Calculated properties

r2SCAN+rVV10 run on HfO2(-111) (monoclinic, fluorinated surface, 18.3 F/nm²), reaction Hf(OCH3)4* → Hf vacancy + Hf(OCH3)4(g) at a top Hf atom (originally bonded to 6 F; already out on the surface, 6.3 Å from its lattice site), 1.31 nm² cell of a rebuilt version of the surface (remark: not checked against measurements; includes a rearrangement of the surface; the surface has many rebuilt forms, and lower ones may exist; the surface is metastable, as it has a lower form) finished: energy change on desorption of the etch product = 3.87 eV
harmonic transition-state theory on optB88-vdW//rev-vdW-DF2 run on reaction Ir(EtCp)(chd)* → Ir(cyclo[C(CHCH3)CHCHCHCH])(chd)* + H* on Ir(111) precovered with 5.6 NH per nm², 1.61 nm² cell, chd: 1,3-cyclohexadiene (remark: the same calculation in rev-vdW-DF2 missed its lab check on clean surfaces' barriers; the barrier may be too high, as the path starts above the reactants' lowest state; counts from the reactant's rearranged layer; the top may be too high, as its layer is in a higher form than the reactant's; the search may have missed a lower arrangement of the layer; may be too fast, as any rise to the separated fragments isn't counted) finished: log10 of the probability of reaction per impinging gas molecule at 300 °C, provided the layer does not block it = -9.1
r2SCAN+rVV10 on r2SCAN geometries run on initially bare MgO(100), then modified (O replaced by 2 F: 0.7 per nm²), recoil ejection of F from the surface, kick along the outward normal to the F atom, which has 5 F-Mg bonds to the surface and lies 1.86 Å below the highest atom, 1.41 nm² cell at 0 K (remark: not checked against measurements) finished: unrelaxed binding energy of F (cost of removal as a neutral atom, all atoms fixed) = 7.62 eV
r2SCAN+rVV10 run on AlHMe2 adsorbed on Si(111), with one H on each top Si atom, associative (non-dissociative) adsorption at 0.87 nm⁻² finished: shortest Al(adsorbate)-H(surface) bond length = 1.92 Å, largest-magnitude change in Al-H bond length on adsorption (signed) = 0.013 Å, largest-magnitude change in Al-C bond length on adsorption (signed) = 0.010 Å
r2SCAN on r2SCAN+rVV10 geometries run on (OH + H)/Si0.5Ge0.5(100) (Si–OH and Ge–H on each dimer, alternate sides of the row), F atom (in F6Mo; bonded to Mo; accepting an H bond from O; one of 5 alike) of reacted MoF6 (split into F5Mo (on Ge) and F (on Si)), coverage 0.82 × 10¹⁴ cm⁻² (remark: one random arrangement of the alloy; other products may be lower) finished: ground-state Bader charge of F = -0.63 e, highest minus lowest initial-state F 1s core-level shift (CLS) among like atoms = 0.64 eV
HSE06 run on rutile tin(IV) oxide (P4_2/mnm), pair made of antimony incorporated on the tin sublattice and gallium incorporated on the tin sublattice, global-minimum configuration found for each charge state (remark: the supercell may bias an open shell's anisotropy; not checked against measurements) finished: ε(+1/0) − E_VBM at ΔV/V = -1.5% (hydrostatic) = 0.350 eV, ε(+1/0) − E_VBM at ΔV/V = +1.5% (hydrostatic) = 0.397 eV, defect level E(+1/0) − Ev, (001) biaxial strain of -2% = 0.352 eV, defect level E(+1/0) − Ev, (001) biaxial strain of +2% = 0.404 eV, (+1/0) charge transition level above the VBM at -1% strain under uniaxial stress along [100] = 0.374 eV, (+1/0) charge transition level above the VBM at +1% strain under uniaxial stress along [100] = 0.378 eV
r2SCAN+rVV10 run on amorphous-phase WO3, one H2 molecule, transition state with closest guest–host pair H···O at 3.09 Å, in one cell's bottleneck centred 3.17 Å from the nearest atom of the glass without the guest (remark: a learned potential made the glass; its cells are open ones, with large voids; a lower path may be missing; the top is approximate, as no saddle converged) finished: q_Bader(molecule) = 0.01 e, intramolecular bond length = 0.744 Å, max. atomic displ. (host atoms) = 0.06 Å, strain energy E_strain of the host glass = 0.00 eV
RPBE//rev-vdW-DF2 run on reaction AlH(CH3)2* → AlH(CH3)* + CH3* on Al-terminated RuAl(100) whose surface already holds 6.5 CH3 per nm², lateral cell area: 1.07 nm² (remark: the layer rearranges into a higher form than its reference, and a lower one may exist; the reactant is unbound in this method, so this means little) finished: activation energy from the adsorbed reactant = 1.06 eV
ωB97M-V/SMD//B3LYP-D4 run on Si–Ge oxidation by H2O2(aq) in SiGe modeled as the Si(GeH3)(OH)2-GeH3 cluster, no supplementary explicit waters, 1 mol·L⁻¹ etchant, one-step oxidation pathway (remark: this method missed its lab check; ωB97M-V's barriers for Ge and SiGe are far above those from measured etch rates) finished: gas-phase electronic component of the free-energy barrier at 25 °C = 86.4 kJ/mol, ΔΔG‡_solv (continuum model, 25 °C) = 2.9 kJ/mol, ZPE part of the Gibbs barrier (25 °C) = 1.5 kJ/mol, ΔH‡_thermal (25 °C, excl. ZPE) = -0.2 kJ/mol, −TΔS contribution to ΔG‡ at 25 °C = 42.3 kJ/mol
collision-limit rate theory on ωB97M-V//ωB97X-D3(BJ) run on vapor-phase conversion of RhCl(PF3)2 to Rh(N(CH3)2)(PF3)2 by protonolysis with HN(CH3)2 (byproduct HCl) (remark: this method missed its lab check on rates; no saddle was found, and the real rate may be far lower; the pair may be trapped as a complex) finished: log₁₀ of an upper limit to the reaction efficiency per collision at 100 °C in the high-pressure limit = -11.8, log₁₀ of an upper limit to the reaction efficiency per collision at 200 °C in the high-pressure limit = -9.6, log₁₀ of an upper limit to the reaction efficiency per collision at 300 °C in the high-pressure limit = -8.2, log₁₀ of an upper limit to the reaction efficiency per collision at 400 °C in the high-pressure limit = -7.2
HSE06 run on oxygen interstitial close to the amorphous HfO2/amorphous InGa3Zn2O8 interface, a-InGa3Zn2O8, 1.0 Å from interface 2, neighbours 1 Hf + 1 In + 2 O at q = +2, 2 Hf + 1 In at q = -2 (remark: one site in one model; this method missed its lab check; includes rebonding) finished: charge transition level above the a-InGa3Zn2O8 VBM for +1 → 0, at the fixed geometry of the initial charge state = 2.67 eV, ionic relaxation energy in charge state 0 after a vertical transition from charge state +1 = 1.64 eV, total mass-weighted displacement, +1/0 = 5.2 amu^½ Å
r2SCAN+rVV10 on rev-vdW-DF2 geometries run on OH-terminated α-quartz SiO2(0001) with 9.7 geminal OH groups per nm², ordered monolayer of the aminosilane C10H12F5NSi (O-H* + R-SiMe2(NMe2) → O-SiMe2R* + HNMe2, R = pentafluorophenyl), surface density 3.25 molecules per nm², 2 in each cell (remark: this kind of calculation missed its lab check; such changes were mostly too negative; includes a rearrangement of the surface) finished: coating-induced vacuum level shift without band bending = 0.05 eV
r2SCAN+rVV10 run on one Se atom on free-standing monolayer 1H-WSe2 with two Se vacancies, one in each face and as close as they can be, at the transition state for passing through (remark: bonds of the sheet break open; changing places with one of the sheet's atoms may be far easier) finished: total magnetization = 2 μ_B
RPBE run on diffusion of the pair of substitutional Cl and a vacancy on Ru sites along the coincidence interface of RuAl(110) with O-terminated α-quartz SiO2(0001), matched at 10:6 surface cells, rotated by 0°, SiO2 strained by 1.1% and -1% (remark: the same calculation in r2SCAN missed its lab check; an idealized interface; not relaxed in its magnetic state; a lower path may exist; the interface was relaxed in a higher electronic state) finished: Em along [1-10] = 3.45 eV, minimum migration barrier over directions, relative to the bulk value = 1.30 eV, migration barrier in the easiest direction minus the bulk's, plus the segregation energy = -5.69 eV
r²SCAN run on Ti5Si3 (P63/mcm), Bi migration by the vacancy mechanism, on Ti's site, paired with a vacancy of Ti (remark: not checked against measurements) finished: impurity–vacancy binding energy (positive if attractive) = 0.43 eV
HSE06 run on zinc-blende boron monoarsenide, Br_i migration, path: the lowest for long-range travel, charge -1 (remark: a rival form or path lies close; not checked against measurements) finished: activation volume for migration (positive when the barrier increases with pressure) = -0.4 Å³, rate of change of the diffusion barrier with equibiaxial tensile strain in the (001) plane, lowest value over orientations = -53 meV/%, highest slope of migration energy vs. tensile biaxial strain in the (001) plane among hop orientations = 122 meV/%, min. dE_m/dε over orientations (uniaxial stress ∥ [110], tensile ε > 0) = -45 meV/%, maximum strain derivative of the migration barrier over orientations, uniaxial stress along [110] (tensile strain positive) = 164 meV/%